DFT results

crystal & space group & case & method & remark & result \\
\hline
TiSe & P-6m2 & - & GFN1-xTB (tight binding) & without LO-TO splitting & top zone-centre optical mode 204 cm^-1 \\
YNb$_{2}$Ge$_{2}$ & I4/mmm, tetragonal & keeping the YV$_{2}$Ge$_{2}$ lattice & PET-OMat-S (machine-learned potential) & - & lowest zone-center optical phonon frequency (negative if imaginary) 158.0 cm^-1 \\
AlGaAsSb & Cc, monoclinic & - & r²SCAN & - & a 8.369 Å; lattice parameter b 8.369 Å; lattice parameter c 7.229 Å; mass per unit volume 4.717 g/cc; average nearest-neighbor distance 2.516 Å; β (conventional cell) 125.3 deg \\
Ga$_{2}$GeS & I-42d, tetragonal & - & GAM & - & V/N 24 Å³/atom \\
CsKAuP & P2$_{1}$/m, monoclinic & - & GGA-PBEsol & - & formation energy -0.5 eV per atom \\
Cs$_{2}$Ag$_{2}$Cd$_{2}$Te$_{3}$Se & C2, monoclinic & - & GGA-PBEsol & - & directionally averaged hole effective mass (harmonic mean) 0.381 m_0; G$_{Hill}$ 10.09 GPa; Hill-averaged Young's modulus 26.59 GPa; VRH Poisson's ratio 0.317; aggregate compressional wave velocity V$_{P}$ 2.462 km s⁻¹ \\
RuCoGa$_{2}$ & P4/mmm, tetragonal & - & GGA-PBEsol & - & electronic density of states near the Fermi level (within about 0.2 eV) 0.563 states/eV per atom; mean Fermi velocity ⟨v$_{F}$⟩ 3.980 10⁵ m/s; G$_{Hill}$ 105.8 GPa; Hill-averaged Young's modulus 272.6 GPa; C$_{11}$ 362.1 GPa; C$_{12}$ 119.0 GPa \\
KLiCu2Br4 & I222 & -1% uniaxial strain along [010] & CHGNet 0.3.0 (machine-learned potential) & - & V/N 28 Å³/atom \\
Na$_{2}$SrPbCl$_{6}$ & R3, rhombohedral & - & HSE06+BSE & - & ground-state direct-exciton binding energy 1.059 eV; lowest bright exciton energy 4.325 eV; n(589 nm) with excitonic effects 1.962 \\
MgCdSi$_{2}$S$_{6}$ & R3, rhombohedral & - & GGA-PBEsol & - & directionally averaged hole effective mass (harmonic mean) 0.659 m_0; G$_{Hill}$ 35.34 GPa; Hill-averaged Young's modulus 93.14 GPa; highest phonon frequency at q = 0 for the cell used in the calculation 455.8 cm^-1; E$_{mix}$ (ref. MgSiS$_{3}$ and CdSiS$_{3}$, both R-3) 2.704 meV/atom; VRH Poisson's ratio 0.318 \\
Al3PAs2 & I-4m2 & +1% biaxial strain in the (001) plane & TPSS & - & V/N 23 Å³/atom \\
B$_{6}$O & R-3m, rhombohedral & - & GGA-PBEsol & - & lowest zone-center optical phonon frequency (negative if imaginary) 370.7 cm^-1; average κ$_{L}$ at 300 K 239.0 W/m·K; κ$_{L}$ perpendicular to c at 300 K 262.7 W/m·K; c-axis lattice thermal conductivity at 300 K 191.8 W/m·K; isotopically pure lattice thermal conductivity κ$_{pure}$ at 300 K, averaged over x, y and z 274.0 W/m·K \\